harmonic transition-state theory on RPBE//rev-vdW-DF2 run on splitting of surface-bound TiF into titanium and fluorine adatoms on the Si-terminated (021) face of TiSi2 in the C49 structure (a axis shortest, b axis longest) finished: log10 of the forward rate coefficient in s⁻¹ at 200 °C = 1.2, log10 of the forward rate coefficient in s⁻¹ at 300 °C = 3.1, log10 of the forward rate coefficient in s⁻¹ at 400 °C = 4.5, lg(k_rev/s⁻¹) at 300 °C, site-normalised, unit coverages = 13.0
harmonic transition-state theory on RPBE//rev-vdW-DF2 run on reaction MoCpN(CO)2* → MoN(CO)2* + (Cp)* on Mo(110) (remark: only an estimate, as no saddle converged) finished: log10 of the forward rate coefficient in s⁻¹ at 200 °C = -13.2, log10 of the forward rate coefficient in s⁻¹ at 300 °C = -8.5, log10 of the forward rate coefficient in s⁻¹ at 400 °C = -5.3, lg(k_rev/s⁻¹) at 300 °C, site-normalised, unit coverages = -1.8
harmonic transition-state theory on rev-vdW-DF2 run on the reaction CH2CCCHCHCHCO* → CH2CCCHCHCH* + CO* on Rh(211) (remark: this method missed its lab check on barriers) finished: log10 of the forward rate coefficient in s⁻¹ at 200 °C = 8.4, log10 of the forward rate coefficient in s⁻¹ at 300 °C = 9.3, log10 of the forward rate coefficient in s⁻¹ at 400 °C = 10.0, lg(k_rev/s⁻¹) at 300 °C, site-normalised, unit coverages = 1.3
harmonic transition-state theory on r2SCAN+rVV10//rev-vdW-DF2 run on reaction Al(acac)(CH3)2* → Al(acac)(CH3)* + CH3* on Al/Rh-terminated RhAl(110), acac: acetylacetonate (remark: the same calculation in rev-vdW-DF2 missed its lab check on barriers; the saddle has no imaginary mode on a rigid slab; an earlier saddle may be higher) finished: log10 of the forward rate coefficient in s⁻¹ at 200 °C = 11.7, log10 of the forward rate coefficient in s⁻¹ at 300 °C = 11.8, log10 of the forward rate coefficient in s⁻¹ at 400 °C = 11.9, lg(k_rev/s⁻¹) at 300 °C, site-normalised, unit coverages = 7.3, reactive sticking coefficient at 300 °C (log10) = 0.0